barium lanthanum ruthenium oxide Ba2LaRuO6 [R-3], Y dopant on a La site (Y_La), 1/4 substitution | PET-OMat-S (machine-learned potential) (remark: not the ground state) | substitution energy E_sub: -0.54 eV